With PBE+rVV10L, we obtain for NaAgF2 (P4/mmm) (remark: doubtful: it includes the strain energy of another functional's geometry) an excess enthalpy over a mechanical mixture of Fm$\bar{3}$m AgF and Fm$\bar{3}$m NaF of 25.08 meV/atom.